DFT results

Q: What does HSE06 ΔSCF on r2SCAN+rVV10 geometries give for an N atom (bonded to 2 C and Zr, and to Hf of the surface) of intact adsorbed ZrCp(NMe2)3 on hydroxylated monoclinic HfO2(-111), with 2.3 terminal OH and 2.3 bridging OH per nm² (coverage 0.76 per nm²) (remark: not checked against measurements)?
A: The core-level N 1s binding-energy shift (relative to N bonded to 2 C and Zr in gaseous ZrCp(NMe2)3) is 0.26 eV.

Q: What does HISS give for C on Si's site next to interstitial H in beta-Si3N4 [P63/m] (net spin 0 μB at charge +1 and 1 μB at charge 0) (remark: one charge is never the lowest (negative U); one vibration describes it poorly; such values missed their lab check)?
A: The Huang Rhys factor (charge +1, from the geometry of charge 0) is 11, the effective phonon energy (charge +1, along the +1/0 configuration coordinate) is 121 meV, the Huang Rhys factor (charge 0, from the geometry of charge +1) is 8.8, the effective phonon energy (charge 0, along the +1/0 configuration coordinate) is 121 meV, the emission width at 0 K (electron capture at charge +1) is 0.54 eV and the emission width at 0 K (hole capture at charge 0) is 0.65 eV.

Q: What does DD-PBE0 give for an O vacancy holding one H in amorphous In-Ga-Zn oxide (In:Ga:Zn = 3:2:1) (remark: a learned potential made the glass; not checked against measurements; leaves out levels buried in the valence band; some of its traps are shallow in r2SCAN, and may ionise in a larger cell)?
A: The standard deviation over sites of the filled Kohn-Sham defect level (charge -1) is 0.43 eV.

Task: estimate the HSE06 hybrid DFT result for wurtzite AlN alloyed with Si at 2.08% of the metal sites and C at 2.08% of the non-metal sites (stress-free, Al47SiCN47 SQS supercell, one configuration).
Answer: static permittivity perpendicular to c (at fixed strain) 7.80 and static permittivity along c (at fixed strain) 9.26

Task: estimate the scalar-relativistic PBE0 result for an isolated pair of neutral P and Sb atoms (lowest electronic state found, classical scattering by the repulsive part of the potential, by centre-of-mass energy) (remark: not checked against measurements; the basis may hold a barely bound electron too tightly).
Answer: momentum-transfer cross section (at 3000 eV) 0.615 Å²

Task: estimate the r2SCAN + Landauer transport result for the hcp Ru(10-10)/15.6 O atoms per nm²/hcp Ru(10-10) junction (lower layer first, close-packed rows parallel) (remark: this method missed its lab check on sharp joins of pure metals; an idealized interface; it has moments that may be an artifact).
Answer: specific resistance 1.42 fΩ m², mean electron reflection probability 66.8 % and Landauer conductance per area 0.4703 ×10¹⁵ S/m²

Task: estimate the RPBE on r2SCAN+rVV10 geometries result for single Re adatom on a free-standing pristine 1H-MoS2 monolayer (remark: the same calculation in r2SCAN+rVV10 missed its lab check; the top is a crossing of two electronic states; a second code binds it more weakly).
Answer: energy relative to the free atom (at the transition state for passing through) 0.91 eV

Task: estimate the r2SCAN-D4//ωB97X-D3(BJ) result for the reaction BH2(CF3)(g) → BH(CF3)(g) + H(g) (remark: not checked against measurements).
Answer: bond dissociation energy at 0 K 4.35 eV

Task: estimate the r2SCAN+rVV10 on rev-vdW-DF2 geometries result for an ordered monolayer of the phosphonic acid C8H19O3P (R-PO(OH)2 → RPO3H* + ½ H2, R = octyl) on (110) face of bare molybdenum (coverage 4.77 molecules nm⁻², 1 per surface cell) (remark: not checked against measurements).
Answer: reaction energy per molecule (from the uncoated surface and the gas, negative if favourable) -3.69 eV and work function of the uncoated surface 4.76 eV

Task: estimate the PBEsol on HSE06 geometries result for interstitial O in cubic Y2O3 [Ia-3] (charge -1, spin 1/2, about C1 symmetry, nucleus: Y with 7 O at 2.29 to 2.40 Å, 2.36 Å from the atom with the most spin) (remark: this charge is never the stable one).
Answer: net spin on the atom (in its Voronoi cell) -0.003 electrons

Task: estimate the HSE06 on r2SCAN+rVV10 geometries result for zinc blende AlN with Hf on 12.5% of the cation sites and compensating vacancies on 4.17% of the cation sites (stress-free, one quasi-random Al40Hf6N48 cell) (remark: not checked against measurements).
Answer: highest filled level relative to the wurtzite phase's (aligned at the anions) 0.22 eV and lowest empty level relative to the wurtzite phase's (aligned at the anions) -0.92 eV

Task: estimate the rev-vdW-DF2//r2SCAN+rVV10 result for the reaction O-H* + MoOF4 → O-MoOF3* + HF on amorphous Ta2O5 with 4.7 OH per nm² (1.27 nm² cell) (remark: not checked against measurements; one patch of a glass that a learned potential made; the slab has a lower form).
Answer: reaction energy (from the separated reactants to the adsorbed products) -1.66 eV, reaction energy (from the separated reactants to the separated products) -0.97 eV and desorption energy of the gaseous product 0.69 eV

Task: estimate the r2SCAN+rVV10 result for one H2 molecule in borophosphosilicate glass with three B and two P to 14 Si (modelled as Si28B6P4O75) (at one cell's lowest site, centred 3.06 Å from the nearest atom of the undisturbed glass, closest contact H to O 2.73 Å) (remark: not checked against measurements; the glass is a bond-switching model).
Answer: solution energy (from the free gas, negative if bound) -0.16 eV and zero-point correction to the solution energy 0.06 eV

Q: What does HISS give for an O vacancy near the interface of amorphous ZrO2 on amorphous Al2O3 (1.7 Å into the amorphous ZrO2 from interface 2, at a site bonded to 1 Al + 2 Zr, Fermi level at the VBM of amorphous ZrO2, against O2 molecules) (remark: one site in one model; includes a wider rearrangement of the stack; the carrier is trapped on other atoms nearby; not converged with the cell's size; not checked against measurements)?
A: The formation energy (charge +1) is 1.53 eV.

Q: What does r2SCAN meta-GGA give for wurtzite-type AlN with scandium substituted on 20.8% of the cation sites (unstressed, one Al38Sc10N48 SQS, uniform polarity inversion across the flat-layer hexagonal state) (remark: the same calculation in r2SCAN+rVV10 missed its lab check; real films switch at far lower fields)?
A: The intrinsic coercive field from the path's steepest slope (forward) is 21.2 MV/cm and the intrinsic coercive field from the path's steepest slope (backward) is 21.2 MV/cm.

Task: estimate the HSE06 on r2SCAN geometries result for an O atom (bonded to 1 In, 1 Ga and 2 Zn at 1.97 to 2.16 Å) in amorphous InGaZnO4 (defect-free, quenched sample 7) (remark: such values missed their lab check; a learned potential made the glass).
Answer: quadrupole coupling C_Q of ¹⁷O -2.04 MHz

Task: estimate the PBE0-D3(BJ)//ωB97X-D3(BJ) result for the gas-phase dissociative electron attachment e⁻ + NEt3 → CH3CHN(CH2CH3)2⁻ + H (parent molecule: triethylamine) (remark: not checked against measurements).
Answer: thermochemical threshold energy at 0 K 4.01 eV

Q: What does r2SCAN meta-GGA give for a nitrogen dopant on an oxygen site (N_O) in cubic O3Sc2 (most stable geometry for each charge state) (remark: the supercell may bias an open shell's anisotropy; not checked against measurements)?
A: The lowest principal value of the elastic dipole (positive if it expands the crystal) (charge 0) is 1.0 eV, the middle principal value of the elastic dipole (positive if it expands the crystal) (charge 0) is 2.3 eV and the highest principal value of the elastic dipole (positive if it expands the crystal) (charge 0) is 4.5 eV.

Q: What does a collision-limit estimate on ωB97M(2)//PBE0-D3(BJ) with Lindemann falloff give for the gas-phase reaction Mo(CH2CHCH2)4 → Mo(CH2CHCH2)3 + CH2CHCH2 (remark: not checked against measurements; far from the other functionals)?
A: The log10 of an upper bound on the rate constant in s⁻¹ (300 °C, in 100 Pa of N2) is 0.2.

Q: What does PBEsol ΔSCF on HSE06 geometries give for an O atom (bonded to 1 Si at 1.63 Å and 2 Hf at 2.13 to 2.20 Å; 4.6 Å from the defect's centre; 1.0 Å into the amorphous HfO2 from the interface) at an O vacancy (charge -1; spin moment 1 μB; 3.1 Å into the amorphous SiO2 from the interface) in a stack of amorphous HfO2 on amorphous SiO2 (remark: atoms' shifts narrowly missed their lab check; one small model of the interface; the mean of any spin-split line)?
A: The core-level O 1s binding-energy shift (relative to the same atom without the defect) is -0.31 eV.

Q: What does ωB97M-V/SMD//B3LYP-D4 give for the second transition state in the aqueous cleavage of the Si-Si bond of SiH(OH)2-SiH3 (a cluster model of silicon) by F⁻ (3 further explicit waters, etchant at 1 mol/L, associative path; at this point: Si-Si breaks and H transfer)?
A: The Si-Si Wiberg bond order (bond to the leaving group) is 0.17, the intrinsic atomic orbital charge on the central Si is 1.69 e and the intrinsic atomic orbital charge on the leaving Si is -0.30 e.

Q: What does HSE06 ΔSCF on r2SCAN+rVV10 geometries give for a B atom (in B2H5; bonded to 4 H and B) of the adsorbed product of the step Si-H* + B2H6 → Si-B2H5* + H2 on Si(100)-(2×1):H with H–Si–Si–H dimers (0.85 nm⁻² coverage) (remark: not checked against measurements; the product may have lower forms; less sure, as electrons probably drifted into a level that the hole pulls down)?
A: The core-level B 1s binding-energy shift (relative to B bonded to 4 H and B in gaseous B2H6) is -1.95 eV.

Q: What does rev-vdW-DF2 give for decomposition of surface-bound SiH2N(CH3)2 to SiHN(CH3)2* and H* on Ru/Si-terminated CsCl-type RuSi (110) (remark: this method missed its lab check)?
A: The activation barrier from the adsorbed reactant is 0.48 eV.

Task: estimate the r2SCAN+rVV10 result for Al-doped polar orthorhombic Hf0.5Zr0.5O2 (Pca2₁) with Al on 6.25% of cation sites and charge-compensating vacancies on 1.56% of O sites (biaxially strained (+1%) (001) film, one Hf15Zr15Al2O63 special quasi-random supercell, monodomain state, direction 1 the long axis and direction 3 the polar axis, with P measured from fluorite) (remark: not checked against measurements).
Answer: elastic constant C11 284 GPa, elastic constant C22 378 GPa, elastic constant C33 383 GPa, elastic constant C23 126 GPa, elastic constant C13 89 GPa and elastic constant C12 102 GPa